Simulation summary

We ran r2SCAN+rVV10 on ErYO₂(SeO₄) in I4₁cd and found that its volume per atom is 12.3 A^3/atom.

When Zn₂MnSnO₆ in P1 is calculated with r2SCAN+U+rVV10, the volume per atom is 10.8 A^3/atom.